Crystal & Symmetry & System & Functional & Result \\
\hline
one Fe atom on free-standing monolayer 1H-MoSe2 with one Mo vacancy & - & where it lands & r2SCAN+rVV10 & QTAIM charge of Fe 0.72 e; Hirshfeld spin moment of Fe 1.79 μB; total magnetization 2 μB; shortest Fe-Se distance 2.41 Å \\
single Fe atom on freestanding pristine monolayer 1T-HfS$_2$ & - & at the relaxed adatom position & r2SCAN+rVV10 & QTAIM charge of Fe 0.60 e; Hirshfeld spin moment of Fe 2.54 μB; total magnetization 2 μB; shortest Fe-S distance 2.22 Å; shortest Fe-Hf distance 2.86 Å \\
zinc oxide (ZnO) & P6$_3$mc, #186 & Fe_Zn at the (10$\bar{1}$0) IDB* inversion domain boundary, q = +1 & r2SCAN meta-GGA & Bader charge of Fe at the site nearest the fault plane 1.74 e; nearest-neighbor distance of Fe on the site nearest the fault plane 1.892 Å; Bader charge of Fe far from the fault 1.74 e; nearest-neighbor distance of Fe far from the fault 1.899 Å \\
nickel monoaluminide (NiAl) & Pm$\bar{3}$m, #221 & Fe substituting for Ni at the (110) antiphase boundary, displacement vector 1/2[1$\bar{1}$1], after lateral displacement from the ideal structure & r2SCAN meta-GGA & Bader charge of Fe at the site nearest the fault plane -1.58 e; nearest-neighbor distance of Fe on the site nearest the fault plane 2.47 Å; Bader charge of Fe far from the fault -2.16 e; nearest-neighbor distance of Fe far from the fault 2.474 Å; defect relaxation volume away from the fault, in the bulk-like region 0.7 Å3 \\
ruthenium aluminide (RuAl) & Pm$\bar{3}$m, #221 & $\mathrm{Fe_{Al}}$ & r2SCAN meta-GGA & q$_{Bader}$(Fe) 0.52 e; atomic magnetic moment of iron 2.78 μB; defect relaxation volume -1.1 Å3; minimum Fe-Ru distance 2.56 Å; minimum Fe-Al distance 2.99 Å \\
free-standing monolayer 1H-MoS$_2$ with a 21.8°, S-S-bonded 5-7 tilt boundary and one adsorbed Fe atom & - & at the relaxed adatom position & r2SCAN+rVV10 & QTAIM charge of Fe 0.74 e; Hirshfeld spin moment of Fe 2.66 μB; total magnetization 4 μB; shortest Fe-S distance 2.20 Å; shortest Fe-Mo distance 2.62 Å \\
single Fe atom on defective monolayer h-BN (free-standing, single N vacancy) & - & adsorption from the upper side, relaxed & r2SCAN+rVV10 & QTAIM charge of Fe -0.10 e; Hirshfeld spin moment of Fe 1.42 μB; total magnetization 1 μB; shortest Fe-B distance 1.90 Å \\